Computed values

Compound, Space group, Functional, Magnetic moment [Bohr magnetons per atom]
BaBiSnF₇, "P4mm, no. 99", r²SCAN, 0.00
6H-BaTcO₃, "P6₃/mmc, no. 194", r²SCAN, 0.00
KFe₂P₄, "I4/mmm, no. 139", r²SCAN, 0.00
MnFeB, "C2/c, no. 15", r²SCAN, 0.00